{"formula": "indium gallium zinc oxide (InGaZnO4)", "sg": "P2/m", "case": "Al_Ga-V_Ga associate, Ga and Zn ordered in rows, charge -2, spin 1/2, about Cs symmetry", "xc": "r2SCAN on HSE06 geometries", "net spin on all the Al atoms [electrons]": -0.01, "net spin on all the Ga atoms [electrons]": 0.00, "net spin on all the In atoms [electrons]": 0.00, "net spin on all the O atoms [electrons]": 1.00, "net spin on all the Zn atoms [electrons]": 0.02}
{"formula": "amorphous SiO2 with 4.1×10¹⁴ OH/cm²", "case": "MoCl5 adsorbed on a full inhibitor layer of 1,3-dimethylimidazol-2-ylidene (bound by IMe + H* → C5H9N2*; 0.7 per nm²), 1.45 nm² cell, gas at 10 Pa", "xc": "transition-state theory on HSE06-D3(BJ)//r2SCAN+rVV10", "remark": "not checked against measurements; one patch of a glass that a learned potential made; the slab has a lower form; with estimated vibrations", "log10 of the equilibrium fractional coverage by the intact molecule, ignoring reactions (400 °C)": 0.0}
{"formula": "a-HfO2 with OH coverage of 6.7 nm⁻²", "case": "C atom (bonded to H, 2 C and Mg; one of 6 alike) of intact adsorbed MgCp2, coverage 0.84 per nm²", "xc": "PBEsol ΔSCF on r2SCAN+rVV10 geometries", "remark": "its lab check passed, but had no case like this; one small patch, and a learned potential made the glass; partly dissociated, with a bond stretched by over 18%", "core-level C 1s binding energy (from the vacuum level of the adsorbate-free surface, calibrated to one measured line) [eV]": 288.10}
{"formula": "pyridine adsorbed on Si(111), with one H on each top Si atom", "case": "coverage 0.87 per nm², intact", "xc": "ωB97M-V//r2SCAN+rVV10", "remark": "not checked against measurements", "adsorption energy (negative if bound) [eV]": -0.39}